Computed values

Within MACE-MPA-0 (machine-learned potential), a (1 0 0)-oriented surface of ordered ZnS0.2Te0.8 in Imm2 (8.4 Å film) is found to have a specific surface energy of 0.19 J m⁻². A (1 1 0)-oriented surface of CsCl-type LuCd in Pm-3m (15.3 Å film) was studied in PBEsol, where its specific surface energy equals 1.20 J m⁻².